crystal & space group & system & theory & remark & result \\
\hline
Mg$_{2}$TaN$_{3}$ & C2/c & Si$_\text{N}$ center (next to 3 Mg and 2 Ta), 1 in 24 & DFT-PBEsol & - & calculated largest spacing between adjacent energy levels near the Fermi level 0.533 eV; calculated occupied-unoccupied gap 0.029 eV \\
InGa$_{2}$PSb$_{2}$ & Cm & - & DFT-r2SCAN & - & volume per atom 28 A^3/atom \\
CaNi$_{3}$Si$_{2}$ & P6/mmm & Zn$_\text{Si}$ center, 1 in 12 & DFT-HSE06 & - & DOS within ~0.4 eV of E$_{F}$ 0.417 states/eV per atom \\
Ag2In & Pnma & - & DFT-PBEsol & - & volume per atom 18 A^3/atom \\
1T-niobium(IV) telluride & P-3m1 & - & OFR2 & - & DOS within ~0.4 eV of E$_{F}$ 0.589 states/eV per atom \\
Cu2Ni3Ge2 & R-3m & neutral C interstitial, 28-atom cell, from the pure elements & DFT (LDA) & doubtful: it includes the strain energy of another functional's geometry & formation energy 2.4 eV \\
HfCrRuAl & F-43m & (110) surface plane, 11.0 Å film & mBEEF & - & net spin moment 0.8 Bohr magnetons per atom \\
VAlO$_{3}$ & P2$_{1}$/m & (110) surface plane, 10.4 Å film & DFT-HSE06 & not the ground state & VBM depth below vacuum 6.2 eV \\
TiIrO$_{4}$ & I4$_{1}$md & - & MACE-MPA-0 (machine-learned potential) & - & bulk elastic modulus 216 GPa \\
FeNb$_{2}$S$_{6}$ & C2/m & - & MACE-MPA-0 (machine-learned potential) & doubtful: it includes the strain energy of another functional's geometry & formation energy from the elements -0.7 eV/atom \\
Sn3Ge4 & P-1 & neutral Sn interstitial, 28-atom cell & DFT (LDA) & - & DOS within ~0.4 eV of E$_{F}$ 0.151 states/eV per atom \\
Ta$_{4}$MoCr & P4/mmm & (110) surface plane, 11.2 Å film & vdW-DF3-opt1 & - & DOS within ~0.2 eV of E$_{F}$ 0.956 states/eV per atom \\
cesium lead iodide dibromide & Pmn2$_{1}$ & - & DFT-HSE06 & - & calculated VBM–CBM gap 3.6 eV \\
Z-phase NbCrN & - & (101) surface plane, 5.5 Å film & HISS & - & DOS within ~0.2 eV of E$_{F}$ 0.278 states/eV per atom \\
Ba$_{5}$SrTiO$_{8}$ & Immm & - & SevenNet-l3i5+D3(BJ) (machine-learned potential) & - & volume per atom 20 A^3/atom \\
CaNbO3 & Pnma & (100) surface, 5.6 Å film & DFT-PBEsol & - & workfunction 2.9 eV \\